DFT results

When h-MgO in P63/mmc is calculated with DFT (PBE), the a-axis lattice constant is 3.522 Å, the cell length c is 4.237 Å, the volumetric mass density is 2.940 g/cm3, the mean NN distance is 2.034 Å and the minimum nearest-neighbour distance is 2.034 Å. In experiments on MgO (magnesia, Fm-3m), the density is 3.58 g/cm³. We ran DFT (PBE) on In2 P3 Tl1 (11-20) in #156 (d_slab = 8.4 Å) and found that its valence band maximum below the vacuum level is 5.1 eV. When substitutional Bi on the Sn site (Bi_Sn) in O3 Sn1 Sr1 in #74 (1 of 6 replaced) is calculated with MACE-MPA-0 (machine-learned potential), the substitution energy is 2.4 eV. When a neutral Ga-on-As antisite in GaAs in I-4m2 (under -2% of biaxial strain in the (001) plane, 32-atom cell) is calculated with DFT (PBE) (remark: doubtful: the moment doesn't fit the electron count, so bands are partly filled on this k-mesh), the total magnetization of the cell is 0.887 μ_B and the maximum site-projected spin moment is 0.088 μ_B.